Simulation summary

At the LDA+SOC level, an isolated sheet of rhombohedral BiSbTe2Se (space group R3m) (1 layer) (remark: doubtful) shows a VBM depth below vacuum of 5.69 eV.

According to PBE0@PBE, a sheet of SnBiSbS4 (remark: doubtful: the k-points may have missed a band edge, or a crossing of bands) has a calculated widest band gap in the vicinity of the Fermi level of 1.642 eV and a calculated occupied-unoccupied gap of 1.642 eV.

At the LDA level, Sn replacing Ti (Sn_Ti) (next to 6 N) in orthorhombic Ti2Nb2CN3 (space group Pmmm) (1 in 8) shows a density of electronic states g(E) within roughly 0.4 eV on either side of the Fermi level of 0.384 states/eV per atom.

According to PBE+D3(BJ), a sheet of PbHfNP (space group R3m) (1 layer) has a calculated band gap of 0.00 eV.

According to PBEsol, the (100) surface of HfTiO4 (space group I-4m2) (5.8 Å film) (remark: doubtful: the cells may differ in a second way, such as a distortion that only some of them made, so their differences needn't come from the stated change) has a surface formation energy of 0.87 J/m².

At the HSE06@PBE level, the (110) surface of ZrSnS4 (space group Imma) (10.2 Å film) shows a calculated band gap of 2.04 eV.

At the PW91 level, the (001) surface of rock-salt TiN (space group Fm-3m) (16.8 Å film) shows a density of electronic states g(E) within roughly 0.2 eV on either side of the Fermi level of 0.416 states/eV per atom.

According to PBEsol, orthorhombic Ag2In2TeSe3 (space group Fmm2) has an average distance from Se to its 4 nearest neighbors of 2.615 Å.